We ran r²SCAN+D4 on ordered Rb0.25K0.25Na0.5Mg0.25Zn0.75P (space group Cm) and found that its maximum phonon frequency at Γ (simulation cell) is 350.8 cm⁻¹ and its E_mix (ref. K2Na2MgZn3P4 and Rb2Na2MgZn3P4, both Fmm2) is 3.382 meV per atom.

When Bi3Ga3TeSe5 (space group Cm) is calculated with DFT (r2SCAN), the maximum phonon frequency at Γ (simulation cell) is 144.0 cm⁻¹ and the E_mix (ref. GaBiTe2 and GaBiSe2, both R-3m) is 5.864 meV per atom.

When InAlSeS (space group P3m1) is calculated with HSE06+D3, the maximum phonon frequency at Γ (simulation cell) is 401.4 cm⁻¹.

When VScSi (space group P4/nmm) is calculated with MACE-MPA-0 (machine-learned potential), the maximum phonon frequency at Γ (simulation cell) is 317.9 cm⁻¹.

We ran MACE-MPA-0 (machine-learned potential) on FeO (space group Cmc21) (on the lattice of CoO) (remark: doubtful) and found that its maximum phonon frequency at Γ (simulation cell) is 436.0 cm⁻¹.

We ran DFT (r2SCAN) on InCdSbS (space group Cm) and found that its maximum phonon frequency at Γ (simulation cell) is 272.9 cm⁻¹.

We ran PET-OMat-S (machine-learned potential) on AgNaY2S4 (space group Pm) and found that its maximum phonon frequency at Γ (simulation cell) is 300.1 cm⁻¹.

When BaSrB2S5 (space group P1) is calculated with DFT (r2SCAN), the maximum phonon frequency at Γ (simulation cell) is 923.7 cm⁻¹ and the E_mix (ref. Sr2B2S5 and Ba2B2S5, both P1) is 17.22 meV per atom.